Calculated properties

## Si(100)-(2×1)-H with singly H-terminated dimer atoms, reaction Si-H* + SiH2I2 → Si-SiH2I* + HI (ligand exchange on a hydrogen-ended surface), 1.18 nm² cell
transition-state theory on r2SCAN+rVV10 results
remark: not checked against measurements
log rate (base 10, s⁻¹ per free site) with the gas at 1 Torr as the initial state, at 100 °C: -15.4
log rate (base 10, s⁻¹ per free site) with the gas at 1 Torr as the initial state, at 200 °C: -11.9
log rate (base 10, s⁻¹ per free site) with the gas at 1 Torr as the initial state, at 300 °C: -9.6
log rate (base 10, s⁻¹ per free site) with the gas at 1 Torr as the initial state, at 400 °C: -8.0
log10 of the rate constant in s⁻¹ from the adsorbed state at 100 °C: -7.3
log10 of the rate constant in s⁻¹ from the adsorbed state at 200 °C: -3.0